Simulation summary

- cubic TaNbWMo [F-43m], ε_[001] = +2.25%, uniaxial: DFT (r2SCAN) cell volume per atom 16.9 Å³ per atom